Computed values

formula, case, theory, remark, Al-O bond length of the newly formed bond in the product [Å]
"hydroxylated rutile SnO2(110) (4.7 terminal OH nm⁻², 4.7 bridging OH nm⁻²)", "reaction O-H* + AlMe3 → O-AlMe2* + CH4 (first ligand exchange), in-plane supercell area 1.29 nm²", r2SCAN+rVV10, other bonds change too; sensitive to the slab's thickness, 1.84